First-principles data

| formula | case | theory | remark | quadrupole coupling C_Q of ¹¹⁵In [MHz] |
|---|---|---|---|---|
| amorphous ternary oxide containing indium and zinc in a mole ratio of 1 to 1 | In atom (bonded to 5 O; 3.78 Å from the defect) at an O vacancy holding one H (charge +1; as H on metal; the missing O was bonded to 3 In and 1 Zn; nearest metals Zn at 1.9 Å, In at 2.2 Å, In at 2.6 Å, In at 2.7 Å and Zn at 2.7 Å) | HSE06 on r2SCAN geometries | such values missed their lab check, which had only other elements; a learned potential made the glass; the sign means little, as η is near 1 | 234 |
| amorphous InGaZnO4 quenched at 3 K/ps | In atom (bonded to 6 O; to 5 O without the defect; 3.92 Å from the defect) at an O vacancy (charge +2; the missing O was bonded to 2 Ga and 1 Zn; nearest metals Ga at 1.9 Å, Zn at 1.9 Å, Ga at 2.0 Å, Zn at 3.2 Å and Zn at 3.3 Å) | HSE06 on r2SCAN geometries | such values missed their lab check, which had only other elements; a learned potential made the glass | 188 |